First-principles data

| Crystal | Symmetry | Case | Method | Remark | Electron effective mass m* [m_e] |
|---|---|---|---|---|---|
| Al$_3$In$_2$As$_4$Sb | Imm2, #44 | lattice parameters set to Ga$_2$Al$_3$As$_4$Sb values | WC | - | 0.18 |
| Ge$_2$H$_4$O$_2$SSe | Pc, #7 | at 3 gigapascals | r2SCAN+D3(BJ)-ATM | - | 0.82 |
| C$_6$H$_5$I$_2$N | P2$_1$2$_1$2$_1$, #19 | (010) in-plane biaxial strain of +2% | PBEsol+D3 | - | 1.78 |
| Ti$_2$CaO$_5$ | P-1, #2 | - | hybrid DFT (HSE06) | doubtful | 1.22 |
| C$_{10}$H$_{12}$N$_4$O$_5$Te | P1, #1 | - | TASK | doubtful | 4.49 |
| Bi$_4$Ca$_4$O$_8$IBr$_3$ | Cm, #8 | (010) in-plane biaxial strain of -1% | DFT (PBEsol) | - | 0.63 |
| MoMg$_2$O$_5$ | Cmcm, #63 | - | GLLB-SC | - | 1.65 |
| VTlF$_8$ | Amm2, #38 | uniaxial [001] strain of +1% | DFT (r2SCAN) | - | 0.55 |
| LuAgMo2O8 | P-3m1 | at 10 GPa | DFT (r2SCAN) | - | 1.64 |
| KHSO$_3$ | P-1, #2 | - | DFT (PBEsol) | - | 1.43 |
| Fe$_2$MgSr$_3$O$_9$ | P-3m1, #164 | (0001) in-plane biaxial strain of -4.5%, no out-of-plane cell relaxation | SOGGA11 | doubtful | 2.15 |
| ScCuTe$_2$ | I-42d, #122 | - | DFT-LDA | - | 1.39 |
| C$_6$H$_{14}$N$_2$O$_{10}$ | P-1, #2 | - | HSE06+D3(BJ) | doubtful | 5.79 |
| C3H6N6O5 | P21/c | at 3 GPa | r2SCAN+D3(BJ) | doubtful | 6.82 |
| KSbF6 | Fm-3m | +0.5% uniaxial strain along [001] | DFT (r2SCAN) | - | 1.07 |
| LiRhSe2 | R-3m | - | DFT (r2SCAN) | doubtful | 0.64 |
| ordered SnS$_{0.8}$Se$_{1.2}$ | C2/m, #12 | - | rev-vdW-DF2 | - | 0.31 |
| PbBaPCl | R3m, #160 | - | DFT (r2SCAN) | - | 0.31 |
| C$_5$H$_5$FBrN | P2$_1$/m, #11 | at 3 gigapascals | r2SCAN+D3(BJ) | - | 1.51 |
| Ge$_2$H$_{12}$B$_2$N$_2$ | P2$_1$/c, #14 | at 3 gigapascals | r2SCAN+rVV10 | - | 0.57 |
| RuSrTeO$_6$ | P-31c, #163 | - | DFT (r2SCAN) | doubtful | 4.36 |
| Ag2Zn2AlGaSe6 | P1 | -4.5% uniaxial strain along [010], other dimensions held | DFT (PBEsol) | - | 0.09 |
| wolframite-type magnesium molybdate | - | - | TPSS | - | 1.88 |
| Rb4Te3Se | Pm | - | hybrid DFT (HSE06) | - | 0.79 |
| Cd2Mg6S5Te3 | P3m1 | +1% biaxial strain in the (0001) plane, other dimensions held | hybrid DFT (HSE06) | - | 0.27 |
| Sc$_2$Pb$_3$O$_6$ | I4/mmm, #139 | - | DFT (r2SCAN) | - | 0.44 |
| SrSi$_4$O$_9$ | P-6c2, #188 | - | LAK | - | 0.53 |
| carbon dioxide phase III | - | under uniaxial strain of +2.4% in the [100] direction, other dimensions fixed | rev-vdW-DF2 | - | 0.73 |
| HgKNO$_3$Cl$_2$ | P6$_3$/mmc, #194 | - | SG4 | doubtful: it relaxed to a cell whose proportions differ from the given one's by over 8% | 1.06 |
| C$_2$N$_4$O$_4$Se$_3$ | C2/c, #15 | - | HSE06+D3 | - | 2.35 |
| Pb$_7$SSe$_4$Te$_2$ | R-3m, #166 | - | BEEF-vdW | doubtful | 0.14 |
| C$_2$H$_8$FN$_4$O$_4$P | Cc, #9 | uniaxial [001] strain of -1.6% | rVV10 | doubtful | 3.33 |